Crystal, Space group, System, Theory, Remark, Result
SnGeSi, C2, -, vdW-DF-C09, -, cell volume per atom 26.0 Å3/atom
GeBi2Sb2Se7, P3m1, "Ti-on-Sb substitution (site 2 of 2), 1 in every 6 substituted", r2SCAN+rVV10, -, total magnetic moment per cell 1 μ_B; largest local spin magnetic moment μ_spin 0.844 μ_B
WMoS3Se, P3m1, "Fe-on-Mo substitution, 1 in every 4 substituted", DFT (LDA), doubtful: it includes the strain energy of another functional's geometry, substitution energy E_sub 2.90 eV
YSn3, Pm-3m, "(111) surface, 5.3 Å film", DFT (LDA), -, work function φ 4.13 eV
MnS, R-3m, "neutral Mn monovacancy, in the manganese-rich limit, using a cell of 28 atoms", DFT-PBE, -, formation enthalpy 1.02 eV
HfZrN2, P-6m2, at a (0001) biaxial strain of -1.2%, PW91, -, density of states within about 0.4 eV of the Fermi energy 0.261 states/eV per atom
chalcopyrite-type ZnGeP2, -, "(1 1 0) slab, 7.8 Å slab", DFT (LDA), -, IP 5.42 eV
1T-SnSSe, -, "2D slab, number of layers: 1", HSE06@PBE, -, theoretical smallest direct gap 2.097 eV
diamond-cubic Ge, Fd-3m, "(1 1 0) slab, 10.2 Å film with H-terminated surfaces", DFT-PBE, -, CBM depth below vacuum 3.82 eV
In2GaAlSb4, Cm, -, DFT-PBEsol, -, formation energy from the elements -0.08 eV atom⁻¹
SnSi2Ge3, Imm2, "(0 1 0) slab, 6.1 Å film with H-terminated surfaces", PBE0@PBE, -, theoretical E_g 2.33 eV
2H-WTe2, P63/mmc, "2D slab, layer count 3", hybrid DFT (HSE06), -, IP 4.96 eV
ScNbO4, Pmn21, "(100) surface, 6.8 Å film", DFT-PBE, -, CBM depth below vacuum 3.59 eV
CdZn4S5, I-4m2, -, PET-OMAD-S (machine-learned potential), -, second-order elastic constant C44 39.93 GPa
CdSnSb2, R3m, -, DFT-PBEsol, -, unit-cell edge length a 4.622 Å; lattice constant c 22.27 Å; mass density 5.739 g/cm³; average nearest-neighbor distance 2.782 Å; shortest interatomic distance 2.731 Å
In2AlGaP2As2, Fmm2, -, DFT (r2SCAN), -, cell volume per atom 24.2 Å3/atom